DFT results

| compound | symmetry | case | method | remark | result |
|---|---|---|---|---|---|
| rhombohedral yttrium oxyfluoride | R-3m | neutral F-site vacancy, F-rich limit | r²SCAN | - | energy of formation with atoms fixed at their unrelaxed positions 6.80 eV; ΔM_net 1 μ_B |
| half-Heusler DyPtSb | - | substitutional Ge on the Sb site, at the chemical potential limit most favorable to the defect | r2SCAN with HSE06 band edges | - | E_form (E_F at midgap) 0.12 eV |
| tetragonal BiGaPd2Zr2 | I-42d | (101) facet, a half layer of Pd termination above ZrBi, Pd and ZrGa | r²SCAN | - | surface energy per unit area 1.49 J/m² |
| Si (silicon) | - | defect pair of H at an interstitial site and substitutional Au | HSE06 | - | E_bind (Fermi energy at the valence band edge, positive means attraction) 0.60 eV; E_bind (Fermi energy at mid-gap, positive means attraction) 1.16 eV; E_bind (Fermi energy at the conduction band edge, positive means attraction) 1.23 eV; E_bind (neutral defects, positive means attraction) 1.54 eV |
| cubic Ga2OTi6 | Fm-3m | (110) facet, 2 Ti termination above Ti2Ga2O | r²SCAN | - | Ti surface-atom displacement along the outward normal, referenced to the slab center -0.17 Å |
| trigonal ordered Mg0.5Zn0.5Se | P3m1 | substitutional Li on the Mg site, at the chemical potential limit most favorable to the defect | r2SCAN+rVV10 with HSE06 band edges | further charges may be stable | E_f(q = +1, E_F = E_VBM) 1.45 eV; E_f(q = 0, E_F = E_VBM) 1.01 eV; E_f(q = -1, E_F = E_VBM) 1.57 eV |
| monoclinic Cu2O5Ru | C2/m | (11-1) facet, O termination above a half layer of Cu and O | r²SCAN | - | surface energy per unit area 0.41 J/m² |
| monoclinic ordered Cs0.4Rb0.6Br | C2/m | substitutional Ba on the Rb site, Wyckoff position 2a at (0, 0, 0), chemical potentials most favourable to the defect | r2SCAN+rVV10 with HSE06 band edges | - | E_form (E_F at midgap) -1.93 eV |